At the MACE-MPA-0 (machine-learned potential) level, neutral antisite Y on the Pt sublattice (Y_Pt) in YPtGa3 (I-4m2) (vs. pure elements, 25 atoms/cell) shows a formation energy of 2.31 eV. According to AM05, a neutral vacancy on the Ti sublattice (V_Ti) (site 1 of 2) in ordered Ba0.5Sr0.5TiO3 (Cm) (vs. pure elements, 30 atoms/cell) (remark: doubtful: it includes the strain energy of another functional's geometry) has a formation energy of 14.81 eV. At the r2SCAN level, neutral antisite Ti on the W sublattice (Ti_W) in TiNbW2Al12 (I4/mmm) (vs. pure elements, 32 atoms/cell) shows a formation energy of -1.36 eV. At the PET-MAD-S 1.6 (machine-learned potential) level, a neutral vacancy on the N sublattice (V_N) (next to 3 Hf and 3 Ti) in Ti2HfCN2 (P3m1) (24-atom supercell at +2.4% equibiaxial strain parallel to (0001), pure elements as reservoirs) shows a formation energy of 3.43 eV. According to r2SCAN, a neutral vacancy on the Ge sublattice (V_Ge) (site 1 of 2) in YGe2InTe5 (P3m1) (vs. pure elements, 36 atoms/cell) (remark: doubtful: it includes the strain energy of another functional's geometry) has a formation energy of 0.39 eV. According to PW91, the neutral Sn self-interstitial (Sn_i) in SnO2 (P4_2/nmc) (supercell of 24 atoms, under tin-rich conditions) (remark: doubtful: it includes the strain energy of another functional's geometry) has a formation energy of 7.54 eV. According to WC, a neutral Sn-on-Si antisite in Sn3SiGe4 (Cm) (32-atom cell, from the pure elements) (remark: doubtful: it includes the strain energy of another functional's geometry) has a formation energy of 0.10 eV. At the PET-MAD-S 1.6 (machine-learned potential) level, a neutral Hf vacancy in Hf2Ta3C5 (Immm) (30-atom cell, from the pure elements) shows a formation energy of 6.42 eV.